First-principles data

Q: What does GW (G0W0 from r2SCAN) give for arsenopyrite-type RuSbS?
A: The calculated band gap is 1.3 eV.

Q: What does r2SCAN give for MgRuSi (No. 62)?
A: The colour CIELAB (L*) is 76, the colour CIELAB (a*) is 3, the colour CIELAB (b*) is 9 and the colour CIELAB (C*) is 9.